1. Sr3Pd2Zn4 [C2/m]: DFT (r2SCAN) DOS at E_F 0.49 per eV per atom
2. CrSiTa [P6̄2m, #189]: DFT (r2SCAN) DOS at E_F 0.46 per eV per atom
3. Co₁₃Ni₂ [P1̄, #2]: DFT (r2SCAN) DOS at E_F 0.89 per eV per atom
4. B₂GaRu₅W₂ [P4/mbm, #127]: DFT (r2SCAN) DOS at E_F 0.23 per eV per atom
5. Au₂In₄Sr [Cmmm, #65]: DFT (r2SCAN) DOS at E_F 0.31 per eV per atom
6. As₂CaY₂ [P4/mbm, #127]: DFT (r2SCAN) DOS at E_F 0.17 per eV per atom
7. Li2La2Si3 [Cmcm]: DFT (r2SCAN) DOS at E_F 0.14 per eV per atom
8. TiNb2Ir3 [Cmmm]: DFT (r2SCAN) DOS at E_F 0.83 per eV per atom
9. CLa₅O₄ [Immm, #71]: DFT (r2SCAN) DOS at E_F 0.34 per eV per atom
10. Ag₅Ba₄Rh₂ [P2/m, #10]: DFT (r2SCAN) DOS at E_F 0.55 per eV per atom
11. SrSnSb [P4/nmm]: r2SCAN+rVV10 DOS at E_F 0.32 per eV per atom
12. MoPt₃Rh₄ [I4/mmm, #139]: DFT (r2SCAN) DOS at E_F 0.89 per eV per atom
13. Pd₃Sn₄Y₂Zn [P4̄m2, #115]: DFT (r2SCAN) DOS at E_F 0.38 per eV per atom
14. Cu₂PtZn [P4/mmm, #123]: DFT (r2SCAN) DOS at E_F 0.19 per eV per atom
15. PdScZnZr [P4mm, #99]: DFT (r2SCAN) DOS at E_F 0.61 per eV per atom
16. Al₉Mg₂Rh₃ [C2/c, #15]: DFT (r2SCAN) DOS at E_F 0.32 per eV per atom
17. La5Au3 [C2/m]: DFT (r2SCAN) DOS at E_F 1.07 per eV per atom
18. AuMgZn₂ [Pmmn, #59]: DFT (r2SCAN) DOS at E_F 0.20 per eV per atom
19. Ga₅RhSc₆ [Cmmm, #65]: DFT (r2SCAN) DOS at E_F 0.39 per eV per atom
20. BiTe₅Y₆ [C2/m, #12]: r2SCAN+rVV10 DOS at E_F 0.51 per eV per atom
21. MgRh₂Y₃ [P4/mmm, #123]: DFT (r2SCAN) DOS at E_F 0.56 per eV per atom
22. Mo2FeGaN [P4/mmm]: DFT (r2SCAN) DOS at E_F 0.49 per eV per atom
23. TiAl2Si [I4/mmm]: DFT (r2SCAN) DOS at E_F 0.45 per eV per atom
24. BiCaFe₂O₆ [I4mm, #107]: r2SCAN+U DOS at E_F 0.074 per eV per atom